{"formula": "low cristobalite (silicon(IV) oxide)", "case": "(0 0 1) facet, film 8.9 angstroms in thickness", "xc": "LDA", "remark": "doubtful: it includes the strain energy of another functional's geometry", "E_surf [J/m²]": 2.2, "observed": "SiO2 (amorphous): mean surface energy 0.27 J/m² (surface enthalpy)"}
{"formula": "Sr2TiSnO6", "sg": "I4/m", "case": "(100) surface, 5.6 Å film", "xc": "PBE", "remark": "doubtful: it includes the strain energy of another functional's geometry", "E_surf [J/m²]": 0.8}
{"formula": "ordered Ta₀.₅Nb₀.₅N", "sg": "#187", "case": "(11-20) facet, film 4.4 angstroms in thickness", "xc": "r2SCAN", "remark": "doubtful: it includes the strain energy of another functional's geometry", "E_surf [J/m²]": 3.3}
{"formula": "Mn3Sn", "sg": "P63/mmc", "case": "(0001) surface, 4.2 Å film", "xc": "RPBE", "remark": "doubtful: it includes the strain energy of another functional's geometry", "E_surf [J/m²]": 1.2}
{"formula": "VOTe", "sg": "#65", "case": "(1 0 0) facet, film 12.8 angstroms in thickness", "xc": "PBE", "E_surf [J/m²]": 0.2}
{"formula": "AlPO4", "sg": "P21", "case": "(001) surface, 9.0 Å film", "xc": "r2SCAN", "remark": "doubtful: it includes the strain energy of another functional's geometry", "E_surf [J/m²]": 1.0}
{"formula": "CuPt-ordered In₀.₅Al₀.₅P", "case": "(11-20) facet, film 16.2 angstroms in thickness", "xc": "PET-MAD-S 1.6+D3(BJ) (machine-learned potential)", "E_surf [J/m²]": 0.9}
{"formula": "ordered Ga₀.₂₅Al₀.₇₅As₀.₇₅Sb₀.₂₅", "sg": "#8", "case": "(0 1 0) facet, film 10.2 angstroms in thickness", "xc": "MACE-MPA-0+D3(BJ) (machine-learned potential)", "E_surf [J/m²]": 0.8}
{"formula": "palladium", "case": "(1 1 1) facet, film 6.7 angstroms in thickness", "xc": "PET-OMat-S (machine-learned potential)", "E_surf [J/m²]": 1.3, "observed": "Pd (fcc, Fm-3m): mean surface energy 2.1 J/m²"}
{"formula": "HfTi₂N₂O", "sg": "#107", "case": "(1 1 0) facet, film 6.5 angstroms in thickness", "xc": "LDA", "E_surf [J/m²]": 1.6}
{"formula": "FeNiB₂", "sg": "#31", "case": "(0 1 0) facet, film 15.6 angstroms in thickness", "xc": "LDA", "remark": "doubtful: it includes the strain energy of another functional's geometry", "E_surf [J/m²]": 3.0}
{"formula": "ordered NiSe₀.₅S₀.₅", "sg": "#187", "case": "(11-20) facet, film 5.4 angstroms in thickness", "xc": "SevenNet-0 (machine-learned potential)", "E_surf [J/m²]": 0.2}
{"formula": "Mo₃TlTe₃", "sg": "#176", "case": "(10-10) facet, film 8.2 angstroms in thickness", "xc": "PBE", "remark": "doubtful: it includes the strain energy of another functional's geometry", "E_surf [J/m²]": 0.1}
{"formula": "double perovskite cesium sodium indium chloride", "case": "(1 1 0) facet, film 14.8 angstroms in thickness", "xc": "PET-OMat-S (machine-learned potential)", "E_surf [J/m²]": 0.2}
{"formula": "ordered In₀.₅Al₀.₅P₀.₅Sb₀.₅", "sg": "#160", "case": "(11-20) facet, film 6.4 angstroms in thickness", "xc": "r2SCAN", "E_surf [J/m²]": 0.7}
{"formula": "Si₂CGe", "sg": "#160", "case": "(11-20) facet, film 5.1 angstroms in thickness", "xc": "PBEsol", "E_surf [J/m²]": 0.8}